Calculated properties

Q: What does r2SCAN give for Mn₂Se₄Ti(010) surface [Cm] (3.5 Å slab)?
A: The conduction band minimum below the vacuum level is 4.60 eV.

Q: What does HLE16 give for the (100) surface of HfSi2C3 [Imm2] (8.0 Å film)?
A: The ionization potential is 5.18 eV.

Task: estimate the r2SCAN result for a neutral Nb-on-Ta antisite defect (site 1 of 2) in NbSi₈Ta₂W [P2/m] (simulation box of 24 atoms).
Answer: mean radial shift ⟨Δr⟩ of the defect's first neighbours (negative if inward) 0.000 angstrom and maximum host-atom displacement 0.002 angstrom

Task: estimate the WC result for a slab model of the (101̄1) surface of O₂Si (film thickness ~14 Å).
Answer: calculated direct band gap 2.242 eV

Task: estimate the HSE06 result for Sc3RhIn3Sn2 [P-62m].
Answer: D(E) averaged from about 0.2 eV below to about 0.2 eV above E_F 0.266 states/eV per atom

Q: What does PBEsol give for Al₂B₂Mn₃(100) surface [Cmmm] (5.7 Å slab) (remark: doubtful: the cells may differ in a second way, such as a distortion that only some of them made, so their differences needn't come from the stated change)?
A: The vacuum work function is 4.09 eV.

Task: estimate the r2SCAN+rVV10 result for substitutional I on the Se site in 2H-Se₂Ta (substitution level 1/16) (remark: doubtful: it includes the strain energy of another functional's geometry).
Answer: substitution energy -0.11 eV

Q: What does HSE06 give for AuMgP(112̄0) surface [P3m1] (8.2 Å slab) (remark: doubtful: this k-mesh is coarse for a metal)?
A: The conduction band minimum below the vacuum level is 3.88 eV.

Q: What does HSE06 give for AlCZr₂ [Cmcm]?
A: The D(E) averaged from about 0.4 eV below to about 0.4 eV above E_F is 0.279 states/eV per atom.

Task: estimate the r2SCAN result for substitutional Ge on the Si site (next to 6 Ti and 3 Zr) in SiTiZr [P31m] (substitution level 1/9).
Answer: substitution energy 0.20 eV

Task: estimate the PBEsol result for a neutral Cu vacancy defect in CuScY [P4/nmm] (simulation box of 24 atoms).
Answer: D(E) averaged from about 0.4 eV below to about 0.4 eV above E_F 1.160 states/eV per atom

Q: What does BEEF-vdW give for a neutral Rh vacancy defect (site 3 of 3) in Rh₄Sn₅ [Fmmm] (Rh-rich environment, 36 atoms per supercell) (remark: doubtful: it includes the strain energy of another functional's geometry)?
A: The formation enthalpy is 0.98 eV.

Task: estimate the N12 result for C₂N₂NbTa₃(112̄0) surface [P6̄m2] (6.0 Å slab) (remark: doubtful: it includes the strain energy of another functional's geometry).
Answer: surface energy σ 2.95 J m-2

Task: estimate the MACE-MPA-0+D3(BJ) (machine-learned potential) result for S₃SnSr [R3̄].
Answer: lowest zone-center optical phonon frequency (negative if imaginary) 73.08 1/cm

Q: What does LDA give for the (10-10) surface of Pb2Sn2S3Se [R-3m] (3.6 Å film) (remark: doubtful: it includes the strain energy of another functional's geometry)?
A: The surface energy σ is 0.55 J m-2.

Task: estimate the r2SCAN result for Ba substituting for La in LaPdP [P63/mmc] (1 in 8) (remark: doubtful).
Answer: D(E) averaged from about 0.4 eV below to about 0.4 eV above E_F 0.188 states/eV per atom